{"formula": "Pt2VS3Se3", "sg": "No. 8", "case": "2D sheet, 1 layer thick", "xc": "r2SCAN+D3(BJ)", "largest local magnetic moment (spin contribution) [μB]": 1.318}
{"formula": "ordered Hf2In0.5Ga0.5", "sg": "No. 124", "case": "neutral antisite Hf on the Ga sublattice, relative to the pure elements, supercell of 24 atoms", "xc": "HSE06", "remark": "doubtful: it includes the strain energy of another functional's geometry", "energy of formation [eV]": 2.4}
{"formula": "cubic double perovskite NbAlSr2O6", "case": "Nb-site Ta, 1/4 substitution", "xc": "LDA", "calculated maximum gap around the Fermi energy [eV]": 3.070, "calculated energy gap between occupied and unoccupied states [eV]": 3.070}
{"formula": "PtHf6Se2", "sg": "No. 157", "case": "Se-site S, 1/12 substitution", "xc": "r2SCAN", "lattice constant a [Å]": 7.445, "unit-cell edge length c [Å]": 3.634, "mean distance between the dopant and its 9 nearest neighbours [Å]": 2.805, "change in cell volume per atom [%]": -0.426}
{"formula": "In3Mg2", "sg": "No. 166", "case": "(0001)-oriented surface, 12.2 Å thick", "xc": "HSE06", "density of states within about 0.2 eV of the Fermi energy [states/eV per atom]": 0.474}
{"formula": "SnHfMg2O6", "sg": "No. 146", "case": "neutral antisite Hf on the Sn sublattice, simulation box of 40 atoms", "xc": "RS-DDH", "calculated maximum gap around the Fermi energy [eV]": 6.750, "calculated energy gap between occupied and unoccupied states [eV]": 6.750}
{"formula": "PbAgDy", "sg": "No. 186", "case": "(11-20)-oriented surface, 4.8 Å thick", "xc": "CHGNet 0.3.0 (machine-learned potential)", "specific surface energy [J m-2]": 0.5}
{"formula": "Ca3Lu4O9", "sg": "R3", "case": "neutral Lu interstitial, 32-atom cell", "xc": "r2SCAN", "largest displacement of a host atom [Å]": 1.812}
{"formula": "BeSiP2", "sg": "No. 122", "case": "P-site S, 1/32 substitution", "xc": "r2SCAN", "lattice constant a [Å]": 5.116, "unit-cell edge length c [Å]": 10.17, "mean distance between the dopant and its 4 nearest neighbours [Å]": 2.267, "change in cell volume per atom [%]": -0.312}
{"formula": "NbLi3O4", "sg": "No. 31", "case": "neutral antisite Li on the Nb sublattice, simulation box of 32 atoms", "xc": "MVS", "net magnetic moment of the simulation cell (spin only) [μB]": 4, "largest local magnetic moment (spin contribution) [μB]": 0.852}
{"formula": "HgPbSn3Se5", "sg": "No. 8", "xc": "r2SCAN", "remark": "doubtful: the cells may differ in a second way, such as a distortion that only some of them made, so their differences needn't come from the stated change", "average volume per atom [Å³ per atom]": 27}
{"formula": "ordered In0.25Al0.75P0.75Sb0.25", "sg": "No. 160", "case": "(11-20)-oriented surface, 6.1 Å thick", "xc": "HSEsol", "calculated E_g (direct) [eV]": 0.731}
{"formula": "GaCuZr", "sg": "No. 44", "case": "neutral Zr-site vacancy (site 2 of 2), relative to the pure elements, supercell of 24 atoms", "xc": "MACE-MPA-0 (machine-learned potential)", "energy of formation [eV]": 2.6}
{"formula": "LiH2N", "case": "neutral H vacancy in a sheet, 48-atom cell, from the pure elements", "xc": "LAK", "remark": "doubtful: it includes the strain energy of another functional's geometry", "energy of formation [eV]": 2.3}
{"formula": "Au10VNb", "sg": "No. 12", "xc": "optPBE-vdW", "remark": "not the ground state", "average volume per atom [Å³ per atom]": 18}
{"formula": "Ni2W", "sg": "No. 191", "case": "(10-10)-oriented surface, 3.5 Å thick", "xc": "WC", "work function Φ [eV]": 5.0}
{"formula": "CuCo2Zr3", "sg": "No. 123", "case": "(110)-oriented surface, 4.5 Å thick", "xc": "r2SCAN", "density of states within about 0.2 eV of the Fermi energy [states/eV per atom]": 0.968}
{"formula": "CoCuLaP2", "sg": "No. 119", "xc": "MACE-MPA-0 (machine-learned potential)", "remark": "doubtful: it relaxed to a cell whose proportions differ from the given one's by over 8%", "incompressibility [GPa]": 102}
{"formula": "NiBa4O6", "sg": "No. 167", "case": "neutral Ni-site vacancy, simulation box of 44 atoms", "xc": "r2SCAN", "net magnetic moment of the simulation cell (spin only) [μB]": 4, "largest local magnetic moment (spin contribution) [μB]": 0.198}
{"formula": "Mo3NbTi2", "sg": "No. 38", "case": "(010)-oriented surface, 8.7 Å thick", "xc": "HISS", "remark": "doubtful: it includes the strain energy of another functional's geometry", "specific surface energy [J m-2]": 2.8}
{"formula": "SrZrO3", "sg": "C2/c", "case": "(001) surface, 11.1 Å film", "xc": "rigid-ion Morse (force field)", "specific surface energy [J m-2]": 1.4}
{"formula": "AlZr2Si2", "sg": "No. 71", "case": "(100)-oriented surface, 5.8 Å thick", "xc": "HSE06", "calculated band gap [eV]": 0.0}
{"formula": "TaLa2N3O", "sg": "No. 71", "case": "(100)-oriented surface, 5.9 Å thick", "xc": "PBEsol", "calculated E_g (direct) [eV]": 0.580}
{"formula": "MoO3-II", "case": "Mo-site Te, 1/8 substitution", "xc": "rVV10", "energy of substitution [eV]": 6.1}
{"formula": "In4IrCa", "sg": "No. 51", "case": "(001)-oriented surface, 7.4 Å thick", "xc": "r2SCAN", "density of states within about 0.2 eV of the Fermi energy [states/eV per atom]": 0.872}
{"formula": "SrAg2Te2", "sg": "P-3m1", "xc": "r2SCAN", "electron band mass [m_e]": 0.14}
{"formula": "ordered Sc0.2Al0.8N", "sg": "No. 71", "xc": "r2SCAN", "average volume per atom [Å³ per atom]": 9}
{"formula": "YHBrI", "sg": "No. 187", "case": "Y-site La (site 2 of 2), 1/8 substitution", "xc": "HSE06+D3(BJ)", "calculated maximum gap around the Fermi energy [eV]": 3.951, "calculated energy gap between occupied and unoccupied states [eV]": 3.951}
{"formula": "CuAgCs2O4", "sg": "No. 38", "case": "(010)-oriented surface, 5.2 Å thick", "xc": "r2SCAN+rVV10", "EA [eV]": 1.8}
{"formula": "AlAgAu2", "sg": "No. 123", "case": "(110)-oriented surface, 4.4 Å thick", "xc": "r2SCAN", "nearest-neighbor distance averaged over all atoms [Å]": 2.706, "film thickness measured between the outermost atomic centers [Å]": 2.322, "shortest interatomic distance [Å]": 2.651}
{"formula": "Al2Mo2Ti", "sg": "No. 127", "case": "(100)-oriented surface, 13.5 Å thick", "xc": "PBEsol", "specific surface energy [J m-2]": 2.8}
{"formula": "TiCuAl4", "sg": "I4/mmm", "case": "neutral Cu vacancy, 24-atom cell, from the pure elements", "xc": "PBEsol", "energy of formation [eV]": 1.6}